DFT results

## ordered Zn0.4Hg0.6Se0.2Te0.8 (#71)
PBEsol results
DOS within ~0.2 eV of E_F: 0.462 states/eV per atom

## β-molybdenum monoboride (#63), -1.6% [010] uniaxial strain
r2SCAN results
remark: doubtful: the k-mesh, or the interpolation on it, may be too coarse
DOS within ~0.2 eV of E_F: 0.414 states/eV per atom
Fermi velocity averaged over the Fermi surface: 6.054 10⁵ m/s

## Zn5MnIr2 (#139)
r2SCAN results
DOS within ~0.2 eV of E_F: 0.356 states/eV per atom
spin polarisation in the vicinity of the Fermi level: -15.60 %
largest atomic spin magnetic moment: 3.683 μ_B

## Pt3Sc2Ca (#123), -3% [001] uniaxial strain
PBEsol results
DOS within ~0.2 eV of E_F: 0.543 states/eV per atom
elastic strain energy: 5.608 meV/atom
stress along the uniaxial loading direction (positive for tension): -3.539 GPa

## IrSr6O (#162), +0.8% [0001] uniaxial strain
HSE06 results
DOS within ~0.2 eV of E_F: 0.564 states/eV per atom
elastic strain energy: 0.527 meV/atom
stress along the uniaxial loading direction (positive for tension): 0.475 GPa

## Mn4ScLuC4 (#22), under biaxial strain of +1.2% in the (001) plane
PBEsol results
DOS within ~0.2 eV of E_F: 0.761 states/eV per atom
elastic strain energy: 3.804 meV/atom
average of the two in-plane principal stresses (tension taken as positive): 4.659 GPa

## Al3NiCu2 (#123)
HSE12 results
DOS within ~0.2 eV of E_F: 0.138 states/eV per atom

## Sn4Pt (#68), +0.5% [100] uniaxial strain
HSE12 results
DOS within ~0.2 eV of E_F: 0.211 states/eV per atom
elastic strain energy: 0.243 meV/atom
stress along the uniaxial loading direction (positive for tension): 0.727 GPa